DFT results

Q: What does LAK + Landauer transport give for the fcc Ir(111) / about 10 Å of melt-quenched TiN / fcc Ir(111) junction (the lowest in energy of 3 small samples, listed from the bottom up, close-packed rows parallel, the two leads aligned) (remark: the same calculation in r2SCAN missed its lab check on sharp joins of pure metals; a learned potential made the glass; the film is partly ordered)?
A: The specific resistance is 5.54 fΩ m², the mean electron reflection probability is 91.2 % and the Landauer conductance per area is 0.1646 ×10¹⁵ S/m².

Task: estimate the LAK + Landauer transport result for the asymmetric 21.8° grain boundary (1 -5 3)/(1 -17 5) (Σ21) in CsCl-type NiAl (remark: the same calculation in r2SCAN missed its lab check on pure metals' clean boundaries; may depend on the cell's size).
Answer: specific resistance 0.699 fΩ m², mean electron reflection probability (incident from the (1 -5 3) grain) 42.4 %, mean electron reflection probability (incident from the (1 -17 5) grain) 40.5 % and Landauer conductance per area 0.5929 ×10¹⁵ S/m²

Task: estimate the LAK + Landauer transport result for the (31-41) twin boundary of HCP Re (remark: the same calculation in r2SCAN missed its lab check).
Answer: specific resistance 2.14 fΩ m², mean electron reflection probability 68.9 % and Landauer conductance per area 0.3223 ×10¹⁵ S/m²

Task: estimate the r²SCAN + Landauer transport result for the fcc-Cu(111)/melt-quenched-W5Si3/fcc-Cu(111) stack with a barrier of about 10 Å (mean of 3 small samples, listed from the bottom up, close-packed rows parallel, the two leads twinned) (remark: this method missed its lab check on sharp joins of pure metals; a learned potential made the glass).
Answer: specific resistance 2.55 fΩ m²